We ran DFT-LDA on MgNa2GeS4 (I-42m) and found that its electron band mass is 0.53 mₑ.

When CdP2 (Pna21) (P = 3 GPa) is calculated with TASK, the electron band mass is 0.53 mₑ.

We ran HSEsol+SOC on Cs2ZnSi (Cmcm) (-3% biaxial strain in the (001) plane, other dimensions held) and found that its electron band mass is 0.43 mₑ.

We ran HSE on SnS2O8 (C2/m) (at 2 GPa) and found that its electron band mass is 0.69 mₑ.

When Sn2SeTe (Pmn21) is calculated with TASK, the electron band mass is 0.23 mₑ.

We ran r²SCAN on ZnCu2SiSe2Te2 (C2) and found that its electron band mass is 0.11 mₑ.

We ran r2SCAN+D3(BJ) on C6H8N2O2Te (P21/c) and found that its electron band mass is 1.40 mₑ.

When Cu3Na2RbP2 (R-3m) is calculated with PBEsol+D3(BJ) (remark: doubtful: the gap is so narrow that the bands may be inverted), the electron band mass is 0.09 mₑ.

When BiAgRbCs (P21/m) is calculated with GGA-PBEsol, the electron band mass is 0.18 mₑ.

We ran rSCAN on Rh3CoSb4S4 (R3) (remark: doubtful) and found that its electron band mass is 2.29 mₑ.

We ran HSE on LiLa2FeO6 (R-3) (remark: not the ground state) and found that its electron band mass is 1.59 mₑ.

We ran rVV10 on C7H7ClO4 (P-1) (remark: doubtful) and found that its electron band mass is 6.83 mₑ.